Computed values

hybrid DFT (HSE06) run on Ag1 Cu1 Ga1 In1 Te4 [No. 82], neutral missing Te atom, in the tellurium-rich limit finished: ΔE_f = 2.40 eV
DFT (r2SCAN) run on B1 O6 Sc3 [No. 36], neutral missing O atom, in the oxygen-rich limit finished: ΔE_f = 6.37 eV
DFT (r2SCAN) run on Ac1 Hf2 N3 [No. 164], neutral missing N atom, in the nitrogen-rich limit finished: ΔE_f = 3.91 eV
DFT (r2SCAN) run on afwillite (Ca3Si2O6(OH)2·2H2O), neutral missing O atom, in the oxygen-rich limit finished: ΔE_f = 3.63 eV
DFT (r2SCAN) run on Ag1 Sc1 Se2 [No. 164], neutral missing Ag atom, in the silver-rich limit finished: ΔE_f = 0.21 eV
r2SCAN+rVV10 run on Cu4 Mn1 Se4 [No. 121], neutral missing Se atom, in the selenium-rich limit finished: ΔE_f = 2.35 eV
r2SCAN+rVV10 run on Ge1 Sc2 Te4 [No. 166], neutral missing Ge atom, in the germanium-rich limit finished: ΔE_f = -0.74 eV
r2SCAN+U run on Mn1 Ni1 O7 P2 [No. 5], neutral missing O atom, in the oxygen-rich limit finished: ΔE_f = 4.34 eV
DFT (r2SCAN) run on Ca1 O6 Sr1 Ti2 [No. 63], neutral missing O atom, in the oxygen-rich limit finished: ΔE_f = 5.33 eV
DFT (r2SCAN) run on Pt2 Sr5 Zn5 [No. 63], neutral missing Zn atom, in the zinc-rich limit finished: ΔE_f = 0.75 eV
DFT (r2SCAN) run on LiCa4B3N6 [Im-3m], neutral B vacancy, B-rich finished: ΔE_f = 4.71 eV
DFT (r2SCAN) run on Li2BeSiO4 [Pc], neutral O vacancy, O-rich finished: ΔE_f = 6.67 eV
r2SCAN+rVV10 run on Ag1 As1 Ga2 Se2 [No. 119], neutral missing Ag atom, in the silver-rich limit finished: ΔE_f = 0.27 eV
r2SCAN+rVV10 run on Cu2 O7 Sr4 [No. 14], neutral missing O atom, in the oxygen-rich limit finished: ΔE_f = 1.45 eV
r2SCANh run on Ca2Pt3Si [R-3m], neutral Pt vacancy, Pt-rich finished: ΔE_f = 2.39 eV
DFT (PBEsol) run on Cu3 Nb2 O8 [No. 2], neutral missing O atom, in the oxygen-rich limit finished: ΔE_f = 1.90 eV